Calculated properties

## Cd3Te2S [P3m1]
r2SCAN+rVV10 results
volume per atom: 31.2 Å³/atom

## Hf5Ga2C3 [R-3m]
r2SCAN meta-GGA results
shear modulus G: 122 GPa
Young's modulus of elasticity: 292 GPa

## Bi3Mn2SbSeS7 [Cm]
r2SCAN+rVV10 results
enthalpy of formation: -0.60 eV/atom

## L10 AuPd
r2SCAN meta-GGA results
enthalpy of formation: -0.10 eV/atom